Computed values

## AlN(10-10), with one OH on each top Al and one H on each top N, after adsorbing 6.5 HF per nm², 0.93 nm² cell
r2SCAN+rVV10 results
remark: a rebuilt layer, which a real surface needn't reach; from a provisional projection; the starting surface has a lower form
average ICOHP of the H-N bonds for added H coordinated to 1 N: -8.79 eV
⟨ICOBI⟩(H–N), added H, CN_N = 1: 0.88